Bi11Sb (space group Cm) | r2SCAN+rVV10 | number of 5p electrons per antimony atom in filled states: 3.2 | band center ε_5p − E_F of occupied Sb states: -2.80 eV
CoFe5 (space group P-3m1) | r2SCAN | number of 3d electrons per iron atom in filled states: 6.8 | band center ε_3d − E_F of occupied Fe states: -2.38 eV | number of 3d electrons per cobalt atom in filled states: 7.8 | band center ε_3d − E_F of occupied Co states: -2.52 eV
TlMnP3O9 (space group Pnma) | r2SCAN+U | number of 3p electrons per phosphorus atom in filled states: 1.1 | phosphorus 3p band centre (filled states only, valence band top at zero): -6.94 eV | number of 2p electrons per oxygen atom in filled states: 5.0 | oxygen 2p band centre (filled states only, valence band top at zero): -4.27 eV
Sn3PtSr (space group I4mm) | r2SCAN | number of 5d electrons per platinum atom in filled states: 9.1 | band center ε_5d − E_F of occupied Pt states: -3.79 eV | number of 5s electrons per tin atom in filled states: 1.5 | band center ε_5s − E_F of occupied Sn states: -7.42 eV | number of 5p electrons per tin atom in filled states: 2.8 | band center ε_5p − E_F of occupied Sn states: -3.24 eV
La2ZnMoO6 (space group P-1) | r2SCAN+U | number of 4d electrons per molybdenum atom in filled states: 3.7 | molybdenum 4d band centre (filled states only, valence band top at zero): -3.73 eV | number of 2p electrons per oxygen atom in filled states: 4.9 | oxygen 2p band centre (filled states only, valence band top at zero): -3.54 eV
C16H16BrNO4 (space group Cc) | r2SCAN+rVV10 | number of 2p electrons per nitrogen atom in filled states: 3.7 | nitrogen 2p band centre (filled states only, valence band top at zero): -6.03 eV | number of 4p electrons per bromine atom in filled states: 5.0 | bromine 4p band centre (filled states only, valence band top at zero): -2.43 eV
K3Ti2TaO8 (space group P-3m1) | r2SCAN | number of 3p electrons per potassium atom in filled states: 6.0 | potassium 3p band centre (filled states only, valence band top at zero): -11.59 eV | number of 3d electrons per titanium atom in filled states: 2.1 | titanium 3d band centre (filled states only, valence band top at zero): -2.28 eV | number of 5d electrons per tantalum atom in filled states: 2.3 | tantalum 5d band centre (filled states only, valence band top at zero): -3.76 eV
Mo4ThNa4O16 (space group I41/a) | r2SCAN | number of 2p electrons per oxygen atom in filled states: 4.8 | oxygen 2p band centre (filled states only, valence band top at zero): -1.70 eV
C12H12N4 (space group P21/c) | r2SCAN+rVV10 | number of 2p electrons per carbon atom in filled states: 2.7 | carbon 2p band centre (filled states only, valence band top at zero): -5.02 eV | number of 1s electrons per hydrogen atom in filled states: 0.7 | hydrogen 1s band centre (filled states only, valence band top at zero): -4.98 eV | number of 2p electrons per nitrogen atom in filled states: 3.3 | nitrogen 2p band centre (filled states only, valence band top at zero): -3.69 eV
La8GeSe3S4 (space group R-3m) | r2SCAN+rVV10 | number of 5d electrons per lanthanum atom in filled states: 2.1 | number of 4f electrons per lanthanum atom in filled states: 0.2 | band center ε_4f − E_F of occupied La states: -2.35 eV | number of 4s electrons per germanium atom in filled states: 1.3 | band center ε_4s − E_F of occupied Ge states: -7.86 eV | number of 4p electrons per germanium atom in filled states: 3.0
LaAu2As2 (space group Cmcm) | r2SCAN | number of 5d electrons per lanthanum atom in filled states: 2.1 | number of 4f electrons per lanthanum atom in filled states: 0.2 | band center ε_4f − E_F of occupied La states: -1.78 eV | number of 5d electrons per gold atom in filled states: 9.7 | band center ε_5d − E_F of occupied Au states: -4.46 eV | number of 4s electrons per arsenic atom in filled states: 1.6
Eu3GaO6 (space group Cmc21) | r2SCAN | number of 4p electrons per gallium atom in filled states: 0.8 | gallium 4p band centre (filled states only, valence band top at zero): -3.63 eV | number of 2p electrons per oxygen atom in filled states: 4.8 | oxygen 2p band centre (filled states only, valence band top at zero): -2.43 eV